crystal & symmetry & method & result \\
\hline
Zn$_3$Ga & Pm$\bar{3}$m & r²SCAN & occupation n_3d per Zn atom 10; centre of gravity of the occupied Zn 3d states with respect to the Fermi energy -7.90 eV; occupation n_4s per Ga atom 1.7; centre of gravity of the occupied Ga 4s states with respect to the Fermi energy -6.57 eV; occupation n_4p per Ga atom 3.3; centre of gravity of the occupied Ga 4p states with respect to the Fermi energy -4.05 eV \\
La$_2$PtCuAs$_2$O$_2$ & P$\bar{4}$m2 & r²SCAN & occupation n_3d per Cu atom 9.7; centre of gravity of the occupied Cu 3d states with respect to the Fermi energy -3.21 eV; occupation n_4s per As atom 1.7; centre of gravity of the occupied As 4s states with respect to the Fermi energy -11.60 eV; occupation n_4p per As atom 3.7; centre of gravity of the occupied As 4p states with respect to the Fermi energy -3.68 eV \\
ordered YTe$_{0.75}$Se$_{0.25}$ & Cmmm & r2SCAN+rVV10 & occupation n_4d per Y atom 2.3; occupation n_5s per Te atom 1.6; centre of gravity of the occupied Te 5s states with respect to the Fermi energy -12.85 eV; occupation n_5p per Te atom 4.5; centre of gravity of the occupied Te 5p states with respect to the Fermi energy -4.49 eV; occupation n_4p per Se atom 4.5 \\
BiAlSCl$_4$ & I$\bar{4}$ & r2SCAN+rVV10 & occupation n_3p per Cl atom 5.5; occupied Cl 3p band center relative to the valence band maximum -1.94 eV \\
TlMg$_2$InCl$_6$ & C2/c & r2SCAN+rVV10 & occupation n_6s per Tl atom 2.0; occupied Tl 6s band center relative to the valence band maximum -3.68 eV; occupation n_6p per Tl atom 0.8; occupation n_5s per In atom 1.9; occupied In 5s band center relative to the valence band maximum -1.86 eV; occupation n_5p per In atom 0.8 \\
dicalcium aluminate & Fmmm & r²SCAN & occupation n_3p per Al atom 0.7; occupied Al 3p band center relative to the valence band maximum -3.85 eV; occupation n_2p per O atom 5.3; occupied O 2p band center relative to the valence band maximum -2.51 eV \\
EuAgAs & P6$_3$/mmc & r²SCAN & occupation n_5d per Eu atom 1.5; occupation n_4f per Eu atom 6.9; centre of gravity of the occupied Eu 4f states with respect to the Fermi energy -0.36 eV; occupation n_4d per Ag atom 9.8; centre of gravity of the occupied Ag 4d states with respect to the Fermi energy -5.72 eV; occupation n_4s per As atom 1.5 \\
SrGeO$_2$S & Cmcm & r²SCAN & occupation n_3p per S atom 5.0; occupied S 3p band center relative to the valence band maximum -1.17 eV \\